Calculated properties

Within r²SCAN+rVV10 on rescaled rev-vdW-DF2 geometries, inward transport of sulfur atoms at the (10-10)-oriented ruthenium surface (S coverage 1.4 nm⁻², inward, lowest-energy surface site → lowest-energy site at 2.15–4.3 Å depth) (remark: not checked against measurements; the saddle leads to a state with a displaced host atom) is found to have a zero-point-exclusive overall barrier height of 6.85 eV.

Within HSE06-D3(BJ)//r²SCAN+rVV10, the ligand transfer F* + Al(CH3)2(OCH3) → OCH3* + AlF(CH3)2, which hands OCH3 to a top Zr atom (originally bonded to 6 F) on ZrF4 (β polymorph), (100) surface (periodic surface cell, 1.54 nm² in area) (remark: r2SCAN+rVV10 missed its lab check on barriers; a higher saddle may lie on the way; a lower path may exist; a more strongly bound state lies off this path) is found to have an overall barrier height with desorption, max(Ej − Ei) for state j after state i of 1.76 eV.

Within rev-vdW-DF2//r²SCAN+rVV10, the etch step *OH + *OH → *O + H2O(g) (H2O forming from OH and a neighbouring OH; once the site has reacted with 2 HCl) on pristine bixbyite Y2O3(111) (simulation box with 1.94 nm² in-plane area) (remark: not checked against measurements; a better way to the gas may need less; the initial surface may have a lower form; the saddle may be that of another motion) is found to have an overall barrier height (greatest energy of any state above any preceding one, desorption steps included) of 3.26 eV.

inward diffusion of O at the Si-terminated C49-TiSi2(021) surface (axes a < c < b, the most weakly bound atom of an adsorbed layer of 4.9 O atoms/nm² (4 per cell), with the others left on the surface, from its most stable site up to 2.37 Å deep to that 2.37 to 4.73 Å deep) was studied in r²SCAN+rVV10 on rescaled rev-vdW-DF2 geometries (remark: not checked against measurements; the real surface would probably be partly covered by its own adatoms), where its zero-point-exclusive overall barrier height equals 1.93 eV.

Within RPBE//r²SCAN+rVV10, the reaction O-Hf(C5H5)(NMe2)2* + H2O → O-Hf(C5H5)(NMe2)(OH)* + HNMe2 (co-reactant's ligand exchange; following O-H* + HfCp(NMe2)3 → O-Hf(C5H5)(NMe2)2* + HNMe2; the grafted Hf is bonded to two O of the surface) on hydroxylated m-ZrO2(-111) (4.5 bridging OH nm⁻²) (slab model with a 1.33 nm² lateral cell) (remark: r2SCAN+rVV10 missed its lab check on barriers; a higher saddle may lie on the way; the barrier may be largely the molecule's release from another site; the path ends above the lowest product, and the step's own rise may be far lower) is found to have an overall kinetic barrier for reaction and desorption (largest cumulative climb between any state and a later one) of 1.07 eV.

The etch step *Ga + *OH + HCl(g) + H2O(g) → *Ga-Cl + H2O(g) + H2O(g) (HCl turning OH into H2O, with H2O as the proton's relay) on OH-on-Ga, H-on-As terminated GaAs(110) at one adsorbate per top atom (periodic surface cell, 1.35 nm² in area) was studied in HSE06-D3(BJ)//r²SCAN+rVV10 (remark: not checked against measurements; a better way to the gas may need less; a higher saddle may lie on the way; a lower path may exist; the saddle covers only a later part of the step; the saddle may be that of another motion; the surface is metastable, as it has a lower form), where its overall barrier height with desorption, max(Ej − Ei) for state j after state i equals 1.34 eV.

The ligand transfer F* + HI → I* + HF, which hands I to a top Zn atom (originally bonded to 4 F and 1 O) on fluorinated wurtzite ZnO(10-10) with 11.9 F/nm² (periodic surface cell, 1.34 nm² in area) was studied in r²SCAN+rVV10 (remark: this method missed its lab check on barriers; a more strongly bound state lies off this path; the surface is metastable, as it has a lower form), where its overall barrier height with desorption, max(Ej − Ei) for state j after state i equals 0.26 eV.

outward diffusion of C at the Mo(100) surface (1.3 C atoms/nm², from its most stable site up to 2.15 Å deep to that on the surface) was studied in r²SCAN+rVV10 on rescaled rev-vdW-DF2 geometries (remark: the same calculation in rev-vdW-DF2 missed its lab check), where its zero-point-exclusive overall barrier height equals 2.26 eV.

The etch step *TaOF + *F → TaOF2(g) (the Ta is an adatom, and takes F from the terrace) on F-covered Ta(110) (7.3 F atoms per nm² on the terrace) (periodic surface cell, 1.23 nm² in area) was studied in r²SCAN+rVV10 (remark: not checked against measurements; a higher saddle may lie on the way; the open-shell product is less sure), where its overall barrier height with desorption, max(Ej − Ei) for state j after state i equals 4.87 eV.

Within rev-vdW-DF2, inward diffusion of F at the Ni/Si-terminated NiSi(010) surface (axes b < a < c, the most weakly bound atom of an adsorbed layer of 5.2 F atoms/nm² (3 per cell), with the others left on the surface, from its most stable site on the surface to that up to 2.15 Å deep) (remark: not checked against measurements; the saddle leads to a state with a displaced host atom) is found to have a zero-point-exclusive overall barrier height of 3.85 eV.

The ligand transfer F* + Si(CH3)4 → CH3* + SiF(CH3)3, which hands CH3 to a top Sn atom (originally bonded to 5 O and 1 F) on fluorinated rutile SnO2(110) slab with 9.3 surface F per nm² (periodic surface cell, 1.29 nm² in area) was studied in r²SCAN+rVV10 (remark: this method missed its lab check on barriers; a higher saddle may lie on the way; a lower path may exist; sensitive to the slab's thickness; the product has a lower form), where its overall barrier height with desorption, max(Ej − Ei) for state j after state i equals 1.46 eV.

Within rev-vdW-DF2//r²SCAN+rVV10, the reaction C2H5* → H* + C2H4(g) (β-hydride elimination; the group's β H atom goes to a surface Sb atom that is three or more bonds from its site) at two bonded surface atoms (Ga-C2H5 and bare Sb) on otherwise unpassivated GaSb(110) surface (slab model with a 1.58 nm² lateral cell) (remark: not checked against measurements; the path ends above the lowest product, and the step's own rise may be far lower) is found to have an overall kinetic barrier for reaction and desorption (largest cumulative climb between any state and a later one) of 1.94 eV.

Within RPBE//r²SCAN+rVV10, the ligand transfer F* + AlCl(CH3)2 → Cl* + AlF(CH3)2, which hands Cl to a top Hf atom (originally bonded to 6 F) on (-111)-oriented HfF4 surface (periodic surface cell, 1.78 nm² in area) (remark: r2SCAN+rVV10 missed its lab check on barriers; a higher saddle may lie on the way; a lower path may exist; a more strongly bound state lies off this path) is found to have an overall barrier height with desorption, max(Ej − Ei) for state j after state i of 0.38 eV.

Within r²SCAN+rVV10, the ligand transfer F* + SiHCl(CH3)2 → Cl* + SiHF(CH3)2, which hands Cl to the added Zn atom (originally bonded to 5 F) on ZnF2(110) plus one ZnF2 unit (periodic surface cell, 1.65 nm² in area) (remark: this method missed its lab check on barriers; a more strongly bound state lies off this path; the product has a lower form) is found to have an overall barrier height with desorption, max(Ej − Ei) for state j after state i of 1.14 eV.

The etch step (*Si)(*SiH)2SiH + F2(g) → (*Si)(*SiH)2SiF + HF(g) (F2 replacing H) on Si(110) surface with each topmost Si atom bonded to one H atom (simulation box with 1.25 nm² in-plane area) was studied in HSE06-D3(BJ)//r²SCAN+rVV10 (remark: r2SCAN+rVV10 missed its lab check on barriers; a lower path may exist; for an etchant aimed at that atom, though a free one may go elsewhere; no saddle was found; the molecule's second half may instead land elsewhere or escape), where its overall barrier height (greatest energy of any state above any preceding one, desorption steps included) equals 0.10 eV.

near-surface diffusion of O deeper into Al/Ru-terminated RuAl(110) (from the most stable adsorbed state of O to its most stable absorbed state at depth ≤ 2.15 Å, at 1.3 atoms/nm²) was studied in RPBE on rescaled rev-vdW-DF2 geometries (remark: not checked against measurements), where its zero-point-exclusive overall barrier height equals 2.33 eV.